Computed values

Formula, System, Theory, Remark, "Log10 of the rate constant in cm³ molecule⁻¹ s⁻¹ (100 °C, high-pressure limit)", "Log10 of the rate constant in cm³ molecule⁻¹ s⁻¹ (200 °C, high-pressure limit)", "Log10 of the rate constant in cm³ molecule⁻¹ s⁻¹ (300 °C, high-pressure limit)", "Log10 of the rate constant in cm³ molecule⁻¹ s⁻¹ (400 °C, high-pressure limit)"
Ti(N(CH₃)₂)4 + H₂O₂ → Ti(N(CH₃)₂)3(OOH) + HN(CH₃)₂ (gas phase), -, transition-state theory with Eckart tunneling on PW6B95-D3(BJ)//ωB97X-D3(BJ), "the same calculation in ωB97M-V missed its lab check on rates; part of the path wasn't followed, so the barrier may be higher; overstated, as the saddle lies below the reactants", -13.4, -13.8, -13.9, -14.0
the gas-phase abstraction Ru(EtCp)(dmpd) + F → Ru(CH3C(CH2)CHC(CH2)CH2)(EtCp) + HF, "dmpd: 2,4-dimethylpentadienyl", transition-state theory with Eckart tunneling on PW6B95-D3(BJ)//ωB97X-D3(BJ), "not checked against measurements; in ωB97M-V at 300 °C it's limited by collisions, so only an upper bound; overstated, as the saddle lies below the reactants", -9.3, -9.2, -9.2, -9.2
reaction WOF₄ + (CH₃)₂NNH₂ → WO(CH₃N(CH₃)NH)F₃ + HF in the gas phase, -, transition-state theory with Eckart tunneling on CCSD(T)//ωB97X-D3(BJ), "the same calculation in ωB97M-V missed its lab check on rates; overstated, as the saddle lies below the reactants; its basis overbinds saddles with such heavy atoms, so the barrier is probably too low", -12.5, -13.1, -13.5, -13.7
gas-phase abstraction Ta((CH3)3CN)(N(CH3)2)3 + OH → Ta(CH3C(CH2)(CH3)N)(N(CH3)2)3 + H2O, -, transition-state theory with Eckart tunneling on r²SCAN-D4//ωB97X-D3(BJ), "not checked against measurements; overstated, as the saddle lies below the reactants; the pair may be trapped as a complex", -9.3, -9.6, -10.0, -10.4
gas-phase formation of SiF₃OCH₂CH₃ and HF from SiF₄ and CH₃CH₂OH by protonolysis, -, transition-state theory with Eckart tunneling on r²SCAN-D4//ωB97X-D3(BJ), the same calculation in ωB97M-V missed its lab check on rates, -23.1, -21.3, -20.0, -19.1
reaction of Rh(CH₂CHCH₂)₃ with Si₂Cl₆ to form Rh(CH₂CHCH₂)₂(SiCl₃) and SiCl₃CH₂CHCH₂ in the gas phase, -, transition-state theory with Eckart tunneling on ωB97M-V//ωB97X-D3(BJ), "not checked against measurements; part of the path wasn't followed, so the barrier may be higher", -31.7, -28.4, -26.3, -24.8
the gas-phase protolysis Ga(C2H5)3 + PH3 → Ga(C2H5)2(PH2) + C2H6, -, transition-state theory with Eckart tunneling on PBE0-D3(BJ)//ωB97X-D3(BJ), the same calculation in ωB97M-V missed its lab check on rates, -24.7, -22.5, -20.9, -19.7
gas-phase protolysis Cu(acac)2 + HN(CH3)2 → Cu(N(CH3)2)(acac) + Hacac, "Hacac: acetylacetone (enol), acac: acetylacetonate", transition-state theory with Eckart tunneling on r²SCAN-D4//ωB97X-D3(BJ), the same calculation in ωB97M-V missed its lab check on rates, -22.5, -20.7, -19.5, -18.6
gas-phase Co(acac)2 + NH2 -> Co(CH3C(O)CHC(CH2)O)(acac) + NH3, acac: acetylacetonate, transition-state theory with Eckart tunneling on ωB97M-V//ωB97X-D3(BJ), not checked against measurements, -16.3, -15.7, -15.2, -14.9
gas-phase abstraction Ti(CH3)2Cp2 + NH2 → Ti(CH2)(CH3)Cp2 + NH3, -, transition-state theory with Eckart tunneling on ωB97M-V//ωB97X-D3(BJ), not checked against measurements, -15.5, -15.1, -14.8, -14.5
the gas-phase ligand exchange WO(CH3)F3 + Al(CH3)3 → WO(CH3)2F2 + Al(CH3)2F, -, transition-state theory with Eckart tunneling on r²SCAN-D4//ωB97X-D3(BJ) (ωB97X-V for some structures), "not checked against measurements; overstated, as the saddle lies below the reactants", -9.6, -10.3, -11.1, -11.7
the gas-phase ligand exchange MoF5 + SiCl4 → MoClF4 + SiCl3F, -, transition-state theory with Eckart tunneling on PW6B95-D3(BJ)//ωB97X-D3(BJ), not checked against measurements, -19.4, -18.5, -17.9, -17.4
reaction of HfI₄ with SiHCl₃ to form Hf(SiCl₃)I₃ and HI in the gas phase, -, transition-state theory with Eckart tunneling on r²SCAN-D4//ωB97X-D3(BJ), not checked against measurements, -40.1, -34.7, -31.2, -28.7
protonolysis reaction TaI₅ + (CH₃)₃CNH₂ → Ta((CH₃)₃CNH)I4 + HI in the gas phase, -, transition-state theory with Eckart tunneling on PBE0-D3(BJ)//ωB97X-D3(BJ), the same calculation in ωB97M-V missed its lab check on rates, -20.5, -19.5, -18.8, -18.3
the gas-phase protolysis BBr(NH2)2 + NH3 → B(NH2)3 + HBr, -, transition-state theory with Eckart tunneling on ωB97M-V//ωB97X-D3(BJ), this method missed its lab check on rates, -16.3, -15.7, -15.3, -15.0
the gas-phase protolysis Sn(CH3)F3 + HF → SnF4 + CH4, -, transition-state theory with Eckart tunneling on ωB97M-V//ωB97X-D3(BJ), this method missed its lab check on rates, -30.1, -26.6, -24.3, -22.6